Relaxed structures from a DFT study of BHI2 adsorbed on Mo(111)

They can include metastable forms and reference structures, such as a clean host or a free molecule. Learned potentials proposed many of the starting structures, and made any amorphous part.

A slab (BHI2Mo84), relaxed in rev-vdW-DF2 with the first 42 atoms held:
88
Lattice="11.7814 0 0 -5.8907 10.203 0 0 0 27.5" pbc="T T F"
Mo 9.257 0.486 6
Mo 1.683 1.943 6
Mo 5.891 3.401 6
Mo -1.683 4.859 6
Mo 2.525 6.316 6
Mo 6.732 7.774 6
Mo -0.841 9.231 6
Mo 6.732 0.972 6.909
Mo -0.841 2.429 6.909
Mo 3.366 3.887 6.909
Mo 7.574 5.344 6.909
Mo 0 6.802 6.909
Mo 4.208 8.26 6.909
Mo -3.366 9.717 6.909
Mo 0 0 7.818
Mo 4.208 1.458 7.818
Mo 8.415 2.915 7.818
Mo 0.842 4.373 7.818
Mo 5.049 5.83 7.818
Mo -2.525 7.288 7.818
Mo 1.683 8.745 7.818
Mo 9.257 0.486 8.727
Mo 1.683 1.943 8.727
Mo 5.891 3.401 8.727
Mo -1.683 4.859 8.727
Mo 2.525 6.316 8.727
Mo 6.732 7.774 8.727
Mo -0.841 9.231 8.727
Mo 6.732 0.972 9.636
Mo -0.841 2.429 9.636
Mo 3.366 3.887 9.636
Mo 7.574 5.344 9.636
Mo 0 6.802 9.636
Mo 4.208 8.26 9.636
Mo -3.366 9.717 9.636
Mo 0 0 10.545
Mo 4.208 1.458 10.545
Mo 8.415 2.915 10.545
Mo 0.842 4.373 10.545
Mo 5.049 5.83 10.545
Mo -2.525 7.288 10.545
Mo 1.683 8.745 10.545
Mo 9.253 0.494 11.472
Mo 1.679 1.942 11.468
Mo 5.891 3.4 11.464
Mo -1.688 4.858 11.462
Mo 2.521 6.317 11.465
Mo 6.733 7.775 11.467
Mo -0.846 9.225 11.473
Mo 6.737 0.961 12.399
Mo -0.844 2.431 12.36
Mo 3.362 3.882 12.382
Mo 7.567 5.34 12.373
Mo -0.008 6.795 12.358
Mo 4.208 8.268 12.389
Mo -3.365 9.707 12.392
Mo 11.766 0.01 13.298
Mo 4.213 1.458 13.296
Mo 8.414 2.925 13.326
Mo 0.829 4.371 13.311
Mo 5.038 5.832 13.296
Mo -2.527 7.272 13.329
Mo 1.676 8.729 13.302
Mo 1.68 1.93 14.203
Mo -1.647 4.845 14.211
Mo 2.511 6.311 14.195
Mo 9.248 0.487 14.261
Mo 5.885 3.379 14.251
Mo 6.728 7.805 14.26
Mo -0.822 9.232 14.259
Mo 6.739 0.939 15.038
Mo 3.339 3.888 15.012
Mo 7.492 5.356 15.029
Mo 4.204 8.263 15.022
Mo -3.372 9.742 15.023
Mo -0.831 2.423 15.069
Mo 0.015 6.794 15.065
Mo 4.199 1.459 15.742
Mo 0.003 0 15.799
Mo 8.365 2.938 15.81
Mo 0.9 4.356 15.848
Mo 5.008 5.84 15.76
Mo -2.579 7.267 15.796
Mo 1.71 8.733 15.806
B -2.503 5.005 16.347
H -2.088 4.869 17.48
I -0.054 2.218 17.765
I 0.791 6.7 17.762

A slab (BHI2Mo84), relaxed in rev-vdW-DF2 with the first 42 atoms held:
88
Lattice="11.7814 0 0 -5.8907 10.203 0 0 0 27.5" pbc="T T F"
Mo 9.257 0.486 6
Mo 1.683 1.943 6
Mo 5.891 3.401 6
Mo -1.683 4.859 6
Mo 2.525 6.316 6
Mo 6.732 7.774 6
Mo -0.841 9.231 6
Mo 6.732 0.972 6.909
Mo -0.841 2.429 6.909
Mo 3.366 3.887 6.909
Mo 7.574 5.344 6.909
Mo 0 6.802 6.909
Mo 4.208 8.26 6.909
Mo -3.366 9.717 6.909
Mo 0 0 7.818
Mo 4.208 1.458 7.818
Mo 8.415 2.915 7.818
Mo 0.842 4.373 7.818
Mo 5.049 5.83 7.818
Mo -2.525 7.288 7.818
Mo 1.683 8.745 7.818
Mo 9.257 0.486 8.727
Mo 1.683 1.943 8.727
Mo 5.891 3.401 8.727
Mo -1.683 4.859 8.727
Mo 2.525 6.316 8.727
Mo 6.732 7.774 8.727
Mo -0.841 9.231 8.727
Mo 6.732 0.972 9.636
Mo -0.841 2.429 9.636
Mo 3.366 3.887 9.636
Mo 7.574 5.344 9.636
Mo 0 6.802 9.636
Mo 4.208 8.26 9.636
Mo -3.366 9.717 9.636
Mo 0 0 10.545
Mo 4.208 1.458 10.545
Mo 8.415 2.915 10.545
Mo 0.842 4.373 10.545
Mo 5.049 5.83 10.545
Mo -2.525 7.288 10.545
Mo 1.683 8.745 10.545
Mo 9.26 0.487 11.461
Mo 1.684 1.943 11.465
Mo 5.89 3.402 11.465
Mo -1.683 4.86 11.469
Mo 2.526 6.312 11.465
Mo 6.731 7.776 11.465
Mo -0.846 9.231 11.465
Mo 6.731 0.964 12.392
Mo -0.839 2.427 12.393
Mo 3.365 3.883 12.397
Mo 7.572 5.344 12.398
Mo 0.003 6.804 12.391
Mo 4.202 8.254 12.394
Mo -3.369 9.71 12.396
Mo 11.775 0.001 13.289
Mo 4.203 1.457 13.29
Mo 8.405 2.909 13.289
Mo 0.837 4.375 13.293
Mo 5.049 5.831 13.292
Mo -2.525 7.289 13.294
Mo 1.674 8.738 13.253
Mo -1.688 4.861 14.241
Mo 9.243 0.475 14.273
Mo 1.68 1.95 14.291
Mo 5.887 3.401 14.288
Mo 2.52 6.319 14.272
Mo 6.73 7.776 14.293
Mo -0.84 9.229 14.274
Mo 6.726 0.953 15.023
Mo -0.854 2.432 15.019
Mo 3.364 3.895 15.025
Mo 7.582 5.337 15.026
Mo 4.188 8.257 15.025
Mo -3.366 9.721 15.022
Mo 0.013 6.816 15.069
Mo 11.773 0.003 15.736
Mo 4.196 1.462 15.741
Mo 8.4 2.896 15.737
Mo 5.056 5.833 15.742
Mo 0.864 4.324 15.77
Mo -2.581 7.315 15.77
Mo 1.716 8.799 15.797
I -0.836 5.824 17.737
I 1.641 8.47 18.65
B 0.272 6.951 19.241
H 0.117 6.684 20.39

A slab (BHI2Mo84), relaxed in rev-vdW-DF2 with the first 42 atoms held:
88
Lattice="11.7814 0 0 -5.8907 10.203 0 0 0 27.5" pbc="T T F"
Mo 9.257 0.486 6
Mo 1.683 1.943 6
Mo 5.891 3.401 6
Mo -1.683 4.859 6
Mo 2.525 6.316 6
Mo 6.732 7.774 6
Mo -0.841 9.231 6
Mo 6.732 0.972 6.909
Mo -0.841 2.429 6.909
Mo 3.366 3.887 6.909
Mo 7.574 5.344 6.909
Mo 0 6.802 6.909
Mo 4.208 8.26 6.909
Mo -3.366 9.717 6.909
Mo 0 0 7.818
Mo 4.208 1.458 7.818
Mo 8.415 2.915 7.818
Mo 0.842 4.373 7.818
Mo 5.049 5.83 7.818
Mo -2.525 7.288 7.818
Mo 1.683 8.745 7.818
Mo 9.257 0.486 8.727
Mo 1.683 1.943 8.727
Mo 5.891 3.401 8.727
Mo -1.683 4.859 8.727
Mo 2.525 6.316 8.727
Mo 6.732 7.774 8.727
Mo -0.841 9.231 8.727
Mo 6.732 0.972 9.636
Mo -0.841 2.429 9.636
Mo 3.366 3.887 9.636
Mo 7.574 5.344 9.636
Mo 0 6.802 9.636
Mo 4.208 8.26 9.636
Mo -3.366 9.717 9.636
Mo 0 0 10.545
Mo 4.208 1.458 10.545
Mo 8.415 2.915 10.545
Mo 0.842 4.373 10.545
Mo 5.049 5.83 10.545
Mo -2.525 7.288 10.545
Mo 1.683 8.745 10.545
Mo 9.256 0.483 11.464
Mo 1.686 1.94 11.467
Mo 5.889 3.402 11.467
Mo -1.682 4.864 11.465
Mo 2.529 6.317 11.474
Mo 6.731 7.771 11.462
Mo -0.849 9.225 11.468
Mo 6.72 0.964 12.388
Mo -0.84 2.422 12.381
Mo 3.37 3.889 12.39
Mo 7.574 5.336 12.374
Mo 0.003 6.808 12.402
Mo 4.211 8.252 12.359
Mo -3.37 9.709 12.358
Mo 4.197 1.441 13.295
Mo 8.415 2.908 13.294
Mo 0.831 4.379 13.3
Mo 5.055 5.835 13.327
Mo -2.542 7.286 13.327
Mo 1.691 8.75 13.303
Mo 5.888 10.195 13.312
Mo 9.258 0.48 14.195
Mo 1.684 1.946 14.2
Mo 6.712 7.808 14.211
Mo 5.857 3.384 14.258
Mo -1.672 4.873 14.254
Mo 2.5 6.335 14.261
Mo -0.846 9.228 14.259
Mo 6.718 0.973 15.021
Mo -0.839 2.407 15.012
Mo 3.342 3.871 15.02
Mo 7.587 5.27 15.029
Mo 0.017 6.826 15.043
Mo 4.194 8.274 15.067
Mo -3.377 9.729 15.063
Mo 0.834 4.36 15.742
Mo -0.03 0.064 15.846
Mo 4.188 1.463 15.797
Mo 8.414 2.879 15.759
Mo 5.069 5.797 15.805
Mo -2.544 7.245 15.805
Mo 1.67 8.785 15.806
B 6.995 6.971 16.36
H 6.795 7.381 17.485
I 2.294 0.287 17.761
I 3.874 9.02 17.761

A slab (BHI2Mo84), relaxed in rev-vdW-DF2 with the first 42 atoms held:
88
Lattice="11.7814 0 0 -5.8907 10.203 0 0 0 27.5" pbc="T T F"
Mo 9.257 0.486 6
Mo 1.683 1.943 6
Mo 5.891 3.401 6
Mo -1.683 4.859 6
Mo 2.525 6.316 6
Mo 6.732 7.774 6
Mo -0.841 9.231 6
Mo 6.732 0.972 6.909
Mo -0.841 2.429 6.909
Mo 3.366 3.887 6.909
Mo 7.574 5.344 6.909
Mo 0 6.802 6.909
Mo 4.208 8.26 6.909
Mo -3.366 9.717 6.909
Mo 0 0 7.818
Mo 4.208 1.458 7.818
Mo 8.415 2.915 7.818
Mo 0.842 4.373 7.818
Mo 5.049 5.83 7.818
Mo -2.525 7.288 7.818
Mo 1.683 8.745 7.818
Mo 9.257 0.486 8.727
Mo 1.683 1.943 8.727
Mo 5.891 3.401 8.727
Mo -1.683 4.859 8.727
Mo 2.525 6.316 8.727
Mo 6.732 7.774 8.727
Mo -0.841 9.231 8.727
Mo 6.732 0.972 9.636
Mo -0.841 2.429 9.636
Mo 3.366 3.887 9.636
Mo 7.574 5.344 9.636
Mo 0 6.802 9.636
Mo 4.208 8.26 9.636
Mo -3.366 9.717 9.636
Mo 0 0 10.545
Mo 4.208 1.458 10.545
Mo 8.415 2.915 10.545
Mo 0.842 4.373 10.545
Mo 5.049 5.83 10.545
Mo -2.525 7.288 10.545
Mo 1.683 8.745 10.545
Mo 9.256 0.49 11.46
Mo 1.686 1.948 11.464
Mo 5.891 3.4 11.467
Mo -1.682 4.859 11.467
Mo 2.526 6.314 11.467
Mo 6.735 7.772 11.466
Mo -0.847 9.233 11.463
Mo 6.729 0.966 12.395
Mo -0.842 2.425 12.396
Mo 3.365 3.881 12.399
Mo 7.575 5.339 12.402
Mo 0.001 6.801 12.401
Mo 4.205 8.257 12.403
Mo -3.373 9.713 12.398
Mo 11.778 0.001 13.256
Mo 4.202 1.454 13.292
Mo 8.411 2.915 13.29
Mo 0.832 4.374 13.291
Mo 5.044 5.83 13.287
Mo -2.524 7.291 13.294
Mo 1.676 8.745 13.254
Mo 9.249 0.484 14.265
Mo 1.669 1.936 14.286
Mo 5.885 3.396 14.299
Mo -1.691 4.861 14.303
Mo 2.514 6.32 14.271
Mo 6.724 7.778 14.271
Mo -0.842 9.233 14.289
Mo 6.735 0.955 15.026
Mo -0.847 2.409 15.024
Mo 3.353 3.887 15.019
Mo 7.566 5.351 15.022
Mo 0.005 6.812 15.037
Mo 4.198 8.261 15.023
Mo -3.384 9.716 15.033
Mo 4.194 1.456 15.741
Mo 8.404 2.915 15.738
Mo 0.83 4.364 15.739
Mo 5.047 5.806 15.734
Mo -2.527 7.287 15.742
Mo 11.767 0.016 15.78
Mo 1.664 8.761 15.782
I 2.241 7.95 18.482
I 5.848 9.168 18.465
B 4.073 8.486 19.449
H 4.14 8.31 20.625
